Calculated properties

Calculations on substitutional Pt on the Si site in zinc-blende Si0.5Ge0.5 (alloy with ordered site occupancies, energetically preferred defect structure taken separately for each charge) with HSE06 (remark: not checked against measurements) yield a relaxation volume in charge state +1 with the Fermi level at the valence band maximum of 1.4 Å3, a defect relaxation volume in charge state +1 at EF = E_CBM of -1.4 Å3, a minimum dE_f/dε over defect orientations for biaxial tensile strain in the (001) plane, q = +1, EF at the VBM of -50 meV/%, a biaxial strain coefficient of the defect formation energy ((001) plane, tensile positive), highest value over all orientations, charge state +1, Fermi energy at the valence-band edge of 10 meV/%, a rate of change of the formation energy with uniaxial-stress tensile strain along [110], q = +1, Fermi energy at the valence band edge, lowest value over orientations of -68 meV/% and a maximum strain derivative of the defect formation energy over orientations, uniaxial tension along [110], charge state +1, Fermi level at the VBM of 21 meV/%.